Calculated properties

Within ωB97M-V//ωB97X-D3(BJ), gaseous Nb(NEt2)2⁻ (anion of: bis(diethylamido)niobium) is found to have a ground-state multiplicity of 3.

gaseous V(NEtMe)2 (name: bis(ethylmethylamido)vanadium) was studied in ωB97M-V//ωB97X-D3(BJ), where its ground-state multiplicity equals 4.

gaseous ZrMe3 was studied in ωB97M-V//PBE0-D3(BJ), where its spin multiplicity of the ground state equals 2.

Within ωB97M-V//ωB97X-D3(BJ), gaseous W(CO)3(PH3)⁺ (cation of: tricarbonyl(phosphine)tungsten) is found to have a ground-state multiplicity of 2.

gaseous ReCp(CO)2(PMe3) was studied in ωB97M-V//PBE0-D3(BJ), where its spin multiplicity of the ground state equals 1.

gaseous NiMe2 (name: dimethylnickel) was studied in ωB97M-V//ωB97X-D3(BJ) (remark: a ground state's spin is unsure), where its ground-state multiplicity equals 3.

Within ωB97M-V//ωB97X-D3(BJ), gaseous IrHCl (name: chlorohydridoiridium) is found to have a ground-state multiplicity of 2.

Within ωB97M-V//PBE0-D3(BJ), gaseous SEt is found to have a spin multiplicity of the ground state of 2.

gaseous CHI2⁺ (cation of: diiodomethyl radical) was studied in ωB97M-V//ωB97X-D3(BJ), where its ground-state multiplicity equals 1.

gaseous RuF3(NH2)⁻ (anion of: amidotrifluororuthenium) was studied in ωB97M-V//ωB97X-D3(BJ), where its ground-state multiplicity equals 4.

gaseous Bi(NH2)2⁻ (anion of: diamidobismuth) was studied in ωB97M-V//ωB97X-D3(BJ), where its ground-state multiplicity equals 1.

gaseous BiI⁻ (anion of: bismuth monoiodide) was studied in ωB97M-V//ωB97X-D3(BJ) (remark: a ground state's spin is unsure), where its ground-state multiplicity equals 2.

Within ωB97M-V//ωB97X-D3(BJ), gaseous WMe (name: methyltungsten) is found to have a ground-state multiplicity of 6.

Within ωB97M-V//ωB97X-D3(BJ), gaseous WCl(OH) (name: chloro(hydroxo)tungsten) (remark: a ground state's spin is unsure) is found to have a ground-state multiplicity of 3.

Within ωB97M-V//ωB97X-D3(BJ), gaseous WSF3⁺ (cation of: trifluorosulfidotungsten) is found to have a ground-state multiplicity of 1.

Within ωB97M-V//ωB97X-D3(BJ), gaseous OsOCl⁺ (cation of: chlorooxoosmium) (remark: a ground state's spin is unsure) is found to have a ground-state multiplicity of 3.